Simulation summary

Crystal & System & Functional & Remark & Result \\
\hline
dissociative electron attachment to gas-phase Nb(SH)$_{3}$ producing Nb(SH)$_{2}$⁻ and SH & - & B2GP-PLYP-D3(BJ)//ωB97X-D3(BJ) & not checked against measurements; a ground state's spin is unsure; the neutral has a lower form & thermodynamic energy threshold E$_{thr}$ at 0 K 2.22 eV \\
amorphous Ga-Zn oxide (Ga:Zn = 1:2) & O atom (bonded to 1 Ga and 2 Zn at 1.82 to 1.94 Å), defect-free, quenched sample 1 & HSE06 on r²SCAN geometries & such values missed their lab check; a learned potential made the glass; the sign means little, as η is near 1 & NQCC C_Q for ¹⁷O -5.14 MHz \\